parallel bilayer of GaSe-type AlS on PtS2 midway between AbC AbbA and AbC BccB stacking, sites lettered from the bottom, anions in capitals, strained to a common lattice / rev-vdW-DF2 (remark: not checked against measurements) / energy relative to AbC AbbA stacking 18.57 meV per unit cell / vertical separation between the closest atomic planes of neighboring layers 3.160 Å / electrostatic potential offset between vacuum plateaus (top minus bottom) 181.5 mV